Computed values

Compound	Case	Theory	Spin population (Hirshfeld) of coordinated CO	Hirshfeld spin population on the tetrahydrofuran ligand
gaseous CoCp(CO)(thf)⁺	doublet, cation of: carbonyl(cyclopentadienyl)(tetrahydrofuran)cobalt	ωB97X-D3(BJ)	-0.01	0.03